Calculations on the reaction TiCpCl3* → TiCpCl2* + Cl* on Si-terminated C49-TiSi2(021) (axes a < c < b) with harmonic transition-state theory on RPBE//rev-vdW-DF2 (remark: the surface itself rearranges; DFT didn't follow the whole path) yield a log10 of the backward rate constant in s⁻¹ (300 °C, per site at unit coverages) of 0.6.
With harmonic transition-state theory on optB88-vdW//rev-vdW-DF2, we obtain for scission of surface-bound Al(CH<sub>3</sub>)<sub>3</sub>F into surface-bound Al(CH<sub>3</sub>)<sub>2</sub>F and CH<sub>3</sub> on Mo(321) (remark: the same calculation in rev-vdW-DF2 missed its lab check on barriers; the barrier may be far too high, as the path may not begin at the reactant's lowest pose; the path may not begin at the reactant's pose) a log10 of the backward rate constant in s⁻¹ (300 °C, per site at unit coverages) of 0.3.
Calculations on the H-transfer step from adsorbed SiH<sub>3</sub>OH to the Ru(0001) surface, SiH<sub>3</sub>OH* → SiH<sub>2</sub>OH* + H* with harmonic transition-state theory on RPBE//rev-vdW-DF2 (remark: a bond is so stretched that an adsorbate may be little more than its pieces; it probably has a faster way to split; no saddle was found on the path; a reactant or product has no intact minimum) yield a log10 of the backward rate constant in s⁻¹ (300 °C, per site at unit coverages) of 6.8.
Calculations on loss of one H atom from adsorbed CHNH<sub>2</sub> to the surface, forming CHNH* and H*, on Si-terminated MoSi<sub>2</sub>(112) in the tetragonal phase with harmonic transition-state theory on optB88-vdW//rev-vdW-DF2 (remark: the same calculation in rev-vdW-DF2 missed its lab check on barriers) yield a log10 of the backward rate constant in s⁻¹ (300 °C, per site at unit coverages) of 1.8.
Calculations on the decomposition of the BH adsorbate to B and H adatoms on rhodium (211) with harmonic transition-state theory on rev-vdW-DF2 (remark: this method missed its lab check on barriers; no saddle was found on the path) yield a log10 of the backward rate constant in s⁻¹ (300 °C, per site at unit coverages) of 10.6.
Calculations on the reaction Cu(CH3C(O)CHC(CH2)O)(P(CH3)3)* → Cu(P(CH3)3)* + CH3C(O)CHC(CH2)O* on Al-terminated θ-CuAl2(001) with harmonic transition-state theory on RPBE//rev-vdW-DF2 (remark: no saddle was found on the path; a reactant or product has no intact minimum) yield a log10 of the backward rate constant in s⁻¹ (300 °C, per site at unit coverages) of 4.9.
With harmonic transition-state theory on r2SCAN+rVV10//rev-vdW-DF2, we obtain for the reaction Co(cyclo[CCHCHCHCH])* → Co* + cyclo[CCHCHCHCH]* on Al/Co-terminated CoAl(110) (remark: the same calculation in rev-vdW-DF2 missed its lab check on barriers; the energy of spin polarization is rev-vdW-DF2's; the program warned about an electronic state; the saddle has no imaginary mode on a rigid slab; may be too high, as its change with spin is borrowed; the slab's lower magnetic state isn't used) a log10 of the backward rate constant in s⁻¹ (300 °C, per site at unit coverages) of 11.5.
With harmonic transition-state theory on r2SCAN+rVV10//rev-vdW-DF2, we obtain for the reaction H2O* + O* → 2 OH* on Si-terminated tetragonal WSi2(112) (remark: the same calculation in rev-vdW-DF2 missed its lab check on barriers; the surface itself rearranges) a log10 of the backward rate constant in s⁻¹ (300 °C, per site at unit coverages) of 0.7.
With harmonic transition-state theory on rev-vdW-DF2, we obtain for the Cl ligand transfer (C5H5)TiCl3(a) + AlI<sub>3</sub>(a) → (C5H5)TiCl2(a) + AlClI<sub>3</sub>(a) on the γ-TiAl(110) facet terminated by aluminum (remark: this method missed its lab check on barriers; a bond is so stretched that an adsorbate may be little more than its pieces; the surface itself rearranges; the program warned about an electronic state; close to its periodic image, so may depend on the cell's size; only an estimate, as no saddle converged; a reactant or product has no intact minimum; further bonds break past the saddle) a log10 of the backward rate constant in s⁻¹ (300 °C, per site at unit coverages) of 7.5.